Calculated properties

DFT (r2SCAN) predicts that K4ZnU3N8 (space group R-3m) has a basal-plane hole effective mass of 1.2 m0 and an effective mass of holes in the c direction of 9.3 m0.
DFT (r2SCAN) predicts that YSF (space group No. 62) has a hole effective mass along [010] of 0.69 m0 and an effective mass of holes in the c direction of 0.71 m0.
r2SCAN+rVV10 gives ordered PbTe0.8Se0.2 (space group No. 139) a basal-plane hole effective mass of 0.13 m0 and an effective mass of holes in the c direction of 0.27 m0.
r2SCAN+rVV10 gives Cu2WSe4 (space group P-42m) a basal-plane hole effective mass of 0.81 m0 and an effective mass of holes in the c direction of 1.9 m0.
DFT (r2SCAN) gives CsCuCdF6 (space group Imma) a hole effective mass along [010] of 1.3 m0, an effective mass of holes in the c direction of 2.8 m0 and a hole mass along the a-axis of 5.2 m0.
r2SCAN+U predicts that SrCuNi2F8 (space group Cmmm) has a hole effective mass along [010] of 3.2 m0.
r2SCAN+U gives Ca2Co(BO3)2 (space group C2/m) an effective mass of holes at 2° to the a-axis of 6.5 m0, a hole effective mass along [010] of 9.4 m0 and a valence-band hole effective mass at an angle of 2° to the reciprocal axis c* of 29 m0.
DFT (r2SCAN) gives Tb3OsO7 (space group No. 63) a hole effective mass along [010] of 5.5 m0, a hole mass along the a-axis of 11 m0 and an effective mass of holes in the c direction of 43 m0.